First-principles data

DFT-r2SCAN predicts that NbSi (space group Cmmm) has a density of states within about 0.2 eV of the Fermi level of 0.477 states/eV per atom and a mean Fermi velocity of 7.917 10⁵ m/s.